Simulation summary

Q: What does rev-vdW-DF2 give for orthorhombic Pb<sub>4</sub>SSe<sub>3</sub> (Pmm2, No. 25)?
A: The cell volume per atom is 29 Å³ per atom.